crystal & symmetry & case & theory & remark & surface energy [J/m2] \\
\hline
PdCu$_5$Zn$_6$(11-20) surface & #164 & - & r2SCAN & - & 1.34 \\
RuP(100) surface & #2 & - & r2SCAN & - & 1.53 \\
CuFe$_4$AlS$_8$(311) surface & #216 & - & r2SCAN & - & 0.53 \\
HfZr5N8 & P21/m & (101) surface & r2SCAN & - & 1.76 \\
LiY$_3$MgAs$_4$(10-3) surface & #10 & - & r²SCAN+rVV10 & perhaps lowered by a distortion & 0.92 \\
Y$_3$Pt$_3$InSb$_2$(010) surface & #44 & - & r2SCAN & - & 1.07 \\
NaLiYScSeS3 & R3m & (11-20) surface & r2SCAN & - & 0.84 \\
Sc2AlSi2 & P4/mbm & (211) surface & PBEsol & - & 1.49 \\
4H-BaRuO$_3$(10-10) surface & #194 & - & r2SCAN & - & 0.97 \\
Co3TiO8 & P21/c & (111) surface & r2SCAN & - & 0.96 \\
RbSbF4 & Ama2 & (151) surface & r2SCAN & - & 0.23 \\
CaBi$_2$O$_4$(0001) surface & #166 & - & r²SCAN+rVV10 & - & 0.14 \\
Li$_5$Ag$_4$Sb$_3$(100) surface & #119 & - & r2SCAN & - & 0.51 \\
NdZrCrB6 & Pbam & (231) surface & r2SCAN & - & 2.50 \\
TiPoO4 & C2/c & (010) surface & r2SCAN & - & 0.63 \\
VWTc$_2$(111) surface & #225 & - & r2SCAN & - & 3.13 \\
SiCH3 & P-3 & (0001) surface & r²SCAN+rVV10 & - & 0.10 \\
CuSbTe2 & Pnma & (001) surface & r2SCAN & - & 0.09 \\
Pt$_5$AgP(111) surface & #123 & - & r²SCAN+rVV10 & - & 1.78 \\
Ag$_2$MgGeTe$_4$(11-26) surface & #166 & - & r²SCAN+rVV10 & - & 0.47 \\
TaBeB & I41md & (105) surface & r2SCAN & - & 3.84 \\
In$_2$ClF$_2$(103) surface & #139 & - & r²SCAN+rVV10 & perhaps lowered by a distortion & 0.13 \\
TlCu3In6SiTe13 & P1 & (1-10) surface & r²SCAN+rVV10 & - & 0.41 \\
Cs$_3$Bi$_2$V$_3$O$_{12}$(0001) surface & #173 & - & r2SCAN & may be polar & 0.39 \\
KGaAl$_2$SnP$_4$(11-21) surface & #156 & - & r²SCAN+rVV10 & may be polar & 0.93 \\
Cr$_5$C$_4$N(031) surface & #38 & no spin & PBEsol & - & 3.83 \\
BaPbSi$_2$O$_6$(100) surface & #63 & - & r2SCAN & - & 0.90 \\
Li3Hg5Bi & P-62m & (11-21) surface & PBEsol & - & 0.40 \\
Mn$_3$SnGe$_2$(30-31) surface & #191 & - & r2SCAN & - & 1.16 \\
CuNOF$_6$(30-1) surface & #5 & - & r²SCAN+U+rVV10 & perhaps lowered by a distortion & 0.33 \\
Ag3Zn3In & I4mm & (001) surface & r2SCAN & - & 0.73 \\
CsHg$_2$Cl$_5$(011) surface & #11 & - & r²SCAN+rVV10 & - & 0.19 \\